Simulation summary

formula; case; theory; remark; leading-edge position of the O K-edge XAS at σ_abs = 0.25 Mb [eV]; O K-edge XAS centroid (528–548 eV) [eV]; E_peak (O K-edge XAS, peak 1 of 3) [eV]; E_peak (O K-edge XAS, 2nd of 3 peaks) [eV]; oxygen K-edge NEXAFS peak position (3rd peak out of 3) [eV]
InGaZnO4 quenched into the amorphous state at 270 K ps⁻¹; "O atom (neighbours Ga at 1.86 Å (which has 4 O), Zn at 2.05 Å (4 O), In at 2.18 Å (6 O), In at 2.36 Å (6 O); 2.58 Å from the defect) at an O vacancy (charge 0; the missing O was bonded to 1 In, 2 Ga and 1 Zn; nearest metals In at 1.2 Å, Ga at 1.7 Å, Ga at 2.3 Å, Zn at 2.6 Å and In at 3.6 Å), convolved with a 1 eV broadening function, energies calibrated on the observed peak of ZnO"; LAK with a full core hole on r2SCAN geometries; "such values missed their lab check; a learned potential made the glass"; 532.16; 538.30; 534.1; 537.2; 540.0